Computed values

| formula | method | remark | result |
|---|---|---|---|
| the reaction CF4* → CF3* + F* on Mo(110) | harmonic transition-state theory on r²SCAN+rVV10//rev-vdW-DF2 | the same calculation in rev-vdW-DF2 missed its lab check on barriers | log10 of the forward rate constant in s⁻¹ (200 °C) 1.0; log10 of the forward rate constant in s⁻¹ (300 °C) 3.1; log10 of the forward rate constant in s⁻¹ (400 °C) 4.6; log10 of the backward rate constant in s⁻¹ (300 °C, per site at unit coverages) -14.0; log10 of the reaction probability per collision from the gas (300 °C) -10.0 |
| CH₃CCHC* → CH₂CCHC* + H* on Ru(101̄1) | harmonic transition-state theory on r²SCAN+rVV10//rev-vdW-DF2 | the same calculation in rev-vdW-DF2 missed its lab check on barriers | log10 of the forward rate constant in s⁻¹ (200 °C) 9.2; log10 of the forward rate constant in s⁻¹ (300 °C) 9.8; log10 of the forward rate constant in s⁻¹ (400 °C) 10.2; log10 of the backward rate constant in s⁻¹ (300 °C, per site at unit coverages) 6.5 |